* hexagonal SmPd2Al3 [P6/mmm, #191]: revTPSS formation energy -0.8 eV/atom
* corundum-type Mg$_4$Ta$_2$O$_9$: revPBE+D3 formation energy -2.8 eV/atom